DFT results

Zr2NiS4 (space group Cm), (010) surface, 7.3 Å film | HSE06 hybrid DFT | specific surface energy 0.83 J m-2
ordered ZnTe<sub>0.2</sub>S<sub>0.4</sub>Se<sub>0.4</sub> (space group P1) | optB88-vdW | calculated energy band gap 1.48 eV